Computed values

Q: What does r2SCAN give for an O atom (bonded to 4 In; 3.64 Å from the defect) at interstitial H (charge -1; as a hydroxyl; nearest metals In at 2.6 Å, In at 2.6 Å, Ga at 2.8 Å, Ga at 2.9 Å and In at 2.9 Å) in amorphous ternary oxide containing indium and gallium in a mole ratio of 2 to 1 (remark: not checked against measurements; a learned potential made the glass; it may ionize in a larger cell; metals trap two of the electrons, and in HSE06 such forms are almost never as stable as charge +1; includes a lasting rearrangement of the glass; without the cell's charged background, about 0.2 eV higher per unit of positive charge; with the core hole its sign may differ)?
A: The O 1s binding energy shift in the initial-state approximation, relative to the O mean in the pristine film is -0.23 eV and the defect-induced initial-state shift in the O 1s binding energy of the same atom is -0.03 eV.

Q: What does r2SCAN give for an O atom (bonded to 2 In and 1 Ga; 3.99 Å from the defect) at interstitial H (charge -1; as H on metal; nearest metals In at 1.9 Å, Ga at 1.9 Å, Zn at 2.0 Å, Ga at 3.1 Å and Ga at 3.3 Å) in amorphous In-Ga-Zn oxide (In:Ga:Zn = 1:3:2) (remark: not checked against measurements; a learned potential made the glass; usually not the lowest form at this charge; without the cell's charged background, about 0.2 eV higher per unit of positive charge; with the core hole its sign may differ)?
A: The O 1s binding energy shift in the initial-state approximation, relative to the O mean in the pristine film is -0.09 eV and the defect-induced initial-state shift in the O 1s binding energy of the same atom is -0.15 eV.

Q: What does r2SCAN give for an O atom (bonded to 3 Ga; 2.84 Å from the defect) at an O vacancy (charge +2; the missing O was bonded to 2 Ga and 1 Zn; nearest metals Ga at 2.1 Å, Ga at 2.5 Å, Zn at 2.6 Å, Ga at 2.9 Å and Ga at 3.3 Å) in amorphous ternary oxide containing gallium and zinc in a mole ratio of 5 to 1 (remark: not checked against measurements; a learned potential made the glass; includes a lasting rearrangement of the glass; without the cell's charged background, about 0.2 eV higher per unit of positive charge; with the core hole its sign may differ)?
A: The O 1s binding energy shift in the initial-state approximation, relative to the O mean in the pristine film is 0.70 eV and the defect-induced initial-state shift in the O 1s binding energy of the same atom is -0.19 eV.

Q: What does r2SCAN give for an O atom (bonded to 3 In; to 4 In without the defect; 2.52 Å from the defect) at interstitial H (charge -1; as H on metal; nearest metals In at 1.7 Å, In at 2.5 Å, In at 3.1 Å, In at 3.3 Å and In at 3.4 Å) in amorphous ternary oxide containing indium and zinc in a mole ratio of 5 to 1 (remark: not checked against measurements; a learned potential made the glass; usually not the lowest form at this charge; includes a lasting rearrangement of the glass; without the cell's charged background, about 0.2 eV higher per unit of positive charge; with the core hole its sign may differ)?
A: The O 1s binding energy shift in the initial-state approximation, relative to the O mean in the pristine film is -0.05 eV and the defect-induced initial-state shift in the O 1s binding energy of the same atom is -0.35 eV.

Q: What does r2SCAN give for an O atom (bonded to 4 In; 2.40 Å from the defect) at interstitial H (charge +1; as a hydroxyl; nearest metals Zn at 2.3 Å, In at 2.6 Å, In at 2.7 Å, In at 2.8 Å and In at 3.0 Å) in amorphous In-Zn oxide (In:Zn = 2:1) (remark: not checked against measurements; a learned potential made the glass; without the cell's charged background, about 0.2 eV higher per unit of positive charge; with the core hole its sign may differ)?
A: The O 1s binding energy shift in the initial-state approximation, relative to the O mean in the pristine film is -0.13 eV and the defect-induced initial-state shift in the O 1s binding energy of the same atom is 0.09 eV.

Task: estimate the r2SCAN result for an O atom (bonded to 1 In and 2 Zn; to 1 In and 3 Zn without the defect; 2.00 Å from the defect) at interstitial H (charge +1; as a hydroxyl; nearest metals Zn at 2.3 Å, Zn at 2.4 Å, Zn at 2.5 Å, Zn at 2.8 Å and In at 3.3 Å) in amorphous ternary oxide containing indium and zinc in a mole ratio of 1 to 3 (remark: not checked against measurements; a learned potential made the glass; includes a lasting rearrangement of the glass; without the cell's charged background, about 0.2 eV higher per unit of positive charge; with the core hole its sign may differ).
Answer: O 1s binding energy shift in the initial-state approximation, relative to the O mean in the pristine film 0.39 eV and defect-induced initial-state shift in the O 1s binding energy of the same atom 0.38 eV

Task: estimate the r2SCAN result for an O atom (neighbours Ga at 1.85 Å (which has 4 O), Ga at 1.89 Å (4 O), Zn at 2.13 Å (2 O), Zn at 2.20 Å (5 O); 3.36 Å from the defect) at an O vacancy holding one H (charge -1; as H on metal; the missing O was bonded to 1 Ga and 3 Zn; nearest metals Zn at 1.6 Å, Zn at 2.2 Å, Zn at 2.2 Å, Ga at 2.3 Å and Zn at 3.3 Å) in amorphous Ga-Zn oxide (Ga:Zn = 1:5) (remark: not checked against measurements; a learned potential made the glass; it may ionize in a larger cell; metals trap two of the electrons, and in HSE06 such forms are almost never as stable as charge +1; without the cell's charged background, about 0.2 eV higher per unit of positive charge; with the core hole its sign may differ).
Answer: O 1s binding energy shift in the initial-state approximation, relative to the O mean in the pristine film -0.01 eV and defect-induced initial-state shift in the O 1s binding energy of the same atom -0.78 eV

Q: What does r2SCAN give for an O atom (bonded to 2 Ga and 1 Zn; 3.17 Å from the defect) at interstitial H (charge -1; as a hydroxyl; nearest metals Zn at 2.3 Å, Ga at 2.5 Å, Ga at 3.1 Å, Zn at 3.4 Å and Ga at 3.4 Å) in amorphous ternary oxide containing gallium and zinc in a mole ratio of 2 to 1 (remark: not checked against measurements; a learned potential made the glass; metals trap two of the electrons; without the cell's charged background, about 0.2 eV higher per unit of positive charge; with the core hole its sign may differ)?
A: The O 1s binding energy shift in the initial-state approximation, relative to the O mean in the pristine film is -0.32 eV and the defect-induced initial-state shift in the O 1s binding energy of the same atom is -0.07 eV.

Q: What does r2SCAN give for an O atom (bonded to 3 Ga; 3.33 Å from the defect) at an O vacancy holding one H (charge -1; as H on metal; the missing O was bonded to 3 Ga; nearest metals Ga at 2.0 Å, Ga at 2.0 Å, Ga at 2.6 Å, Ga at 2.7 Å and Ga at 3.0 Å) in amorphous Ga2O3 (remark: not checked against measurements; a learned potential made the glass; metals trap two of the electrons; without the cell's charged background, about 0.2 eV higher per unit of positive charge; with the core hole its sign may differ)?
A: The O 1s binding energy shift in the initial-state approximation, relative to the O mean in the pristine film is -0.38 eV and the defect-induced initial-state shift in the O 1s binding energy of the same atom is -0.01 eV.

Q: What does r2SCAN give for an O atom (bonded to 4 Ga; 2.60 Å from the defect) at an O vacancy holding two H (charge 0; as two H on metals; the missing O was bonded to 3 Ga; nearest metals Ga at 1.9 Å, Ga at 1.9 Å, Ga at 2.1 Å, Ga at 3.1 Å and Ga at 3.6 Å) in amorphous ternary oxide containing indium and gallium in a mole ratio of 1 to 5 (remark: not checked against measurements; a learned potential made the glass; with the core hole its sign may differ)?
A: The O 1s binding energy shift in the initial-state approximation, relative to the O mean in the pristine film is 0.09 eV and the defect-induced initial-state shift in the O 1s binding energy of the same atom is 0.01 eV.

Task: estimate the r2SCAN result for an O atom (neighbours Zn at 1.94 Å (which has 4 O), Zn at 1.95 Å (4 O), In at 2.15 Å (4 O), In at 2.46 Å (6 O); 2.62 Å from the defect) at an O vacancy holding one H (charge -1; as H on metal; the missing O was bonded to 1 In, 1 Ga and 1 Zn; nearest metals Zn at 1.9 Å, Ga at 1.9 Å, In at 2.2 Å, Ga at 3.2 Å and In at 3.7 Å) in amorphous In-Ga-Zn oxide (In:Ga:Zn = 3:2:1) (remark: not checked against measurements; a learned potential made the glass; metals trap two of the electrons, and in HSE06 such forms are almost never as stable as charge +1; without the cell's charged background, about 0.2 eV higher per unit of positive charge; with the core hole its sign may differ).
Answer: O 1s binding energy shift in the initial-state approximation, relative to the O mean in the pristine film -0.71 eV and defect-induced initial-state shift in the O 1s binding energy of the same atom -0.61 eV

Task: estimate the r2SCAN result for an O atom (bonded to 2 In and 1 Ga; 3.83 Å from the defect) at an O vacancy holding one H (charge +1; as H on metal; the missing O was bonded to 1 In and 2 Ga; nearest metals Ga at 1.9 Å, In at 2.3 Å, Ga at 2.8 Å, In at 3.5 Å and In at 3.6 Å) in amorphous In-Ga oxide (In:Ga = 1:1) (remark: not checked against measurements; a learned potential made the glass; without the cell's charged background, about 0.2 eV higher per unit of positive charge; with the core hole its sign may differ).
Answer: O 1s binding energy shift in the initial-state approximation, relative to the O mean in the pristine film -0.20 eV and defect-induced initial-state shift in the O 1s binding energy of the same atom -0.03 eV